At the HSE06 level, NaGaAs in C2/m (-1% biaxial strain in the (001) plane) shows an atomic volume of 23.2 Å3/atom.